DFT results

r2SCAN gives InScYN<sub>3</sub> in C2/m a mean distance from the In site to its 6 nearest neighbours of 2.355 Å. PBEsol predicts that NiCoMo in I4mm (lattice parameters set to FeCoNi values) has a mean distance to the nearest neighbour of 2.398 Å and a mean distance from the Mo site to its 12 nearest neighbours of 2.510 Å. PET-OMat-S (machine-learned potential) gives NbZrCN in Pmm2 a bulk modulus of 224 GPa. PBEsol predicts that rutile TiO<sub>2</sub> in P4<sub>2</sub>/mnm has a static dielectric constant of 443.5. Experimentally, it has a static permittivity of 85 (rutile, microwave substrate).